Simulation summary

r2SCAN ΔSCF on r2SCAN+rVV10 geometries gives a Cl atom (in Cl3Ta; bonded to Ta; accepting an H bond from O; Cl-Ta 2.37 Å) of the adsorbed product of the step O-H* + O-TaCl4* → (O)2TaCl3* + HCl (earlier: TaCl5 binds at O-H and loses Cl as HCl) on non-crystalline SiO2 carrying 4.1 OH per nm² of surface (θ = 0.69 nm⁻²) (remark: not checked against measurements; one small patch, and a learned potential made the glass; the surface is metastable, as it has a lower form; the product may have lower forms) a core-level Cl 2p3/2 binding-energy shift relative to Cl bonded to Ta in gaseous TaCl5, a mean over 5 such atoms of -1.11 eV, an initial-state term of the Cl 2p3/2 core-level binding-energy shift relative to Cl with an Ta neighbour in gaseous TaCl5, averaged over 5 such atoms of -0.64 eV and a screening contribution to the Cl 2p3/2 CLS with respect to Cl bonded to Ta in TaCl5(g), averaged over 5 such reference atoms of -0.47 eV.

PBEsol ΔSCF on r2SCAN+rVV10 geometries predicts that a Cl atom (in Cl4Ta; bonded to Ta; one of 2 alike) of reacted TaCl5 (split into Cl4Ta (on F, O and Zn) and Cl (on Zn)) on fluorinated w-ZnO(10-10), 11.9 F nm⁻² (θ = 0.75 nm⁻²) (remark: not checked against measurements; the surface is metastable, as it has a lower form; other products may be lower) has a core-level Cl 2p3/2 binding-energy shift relative to Cl bonded to Ta in gaseous TaCl5, a mean over 5 such atoms of -0.35 eV.

PBEsol ΔSCF on r2SCAN+rVV10 geometries predicts that a Cl atom (in Cl2Hf; bonded to Hf) of the adsorbed product of the step O-H* + O-HfCl3* → (O)2HfCl2* + HCl (earlier: HfCl4 binds at O-H and loses Cl as HCl) on hydroxylated monoclinic HfO2(001), with 7.6 bridging OH per nm² (coverage 0.95 per nm²) (remark: not checked against measurements; the product may have lower forms) has a Cl 2p3/2 binding energy shift relative to Cl bonded to Hf in gas-phase HfCl4 of -2.43 eV.

r2SCAN ΔSCF on r2SCAN+rVV10 geometries gives a Cl atom (bonded to 3 Rh of the surface; one of 2 alike) of the adsorbed product of the step TiCl3* → TiCl2* + Cl* (earlier: TiCl4 dissociates at its bond to Cl) on bare Rh(111) slab (θ = 1.01 nm⁻²) (remark: not checked against measurements; the product may have lower forms) a Cl 2p3/2 BE shift (after adding the work function of the surface without adsorbates, reference: Cl attached to Ti in TiCl4 vapor) of -2.32 eV, a Cl 2p3/2 BE shift, initial-state part (adsorbate-free surface WF added, reference: Cl bonded to Ti in gas-phase TiCl4) of 0.68 eV and an electronic relaxation part of the work-function-corrected chlorine 2p3/2 XPS shift vs. Cl attached to Ti in TiCl4 vapour (Φ of the adsorbate-free surface added) of -3.00 eV.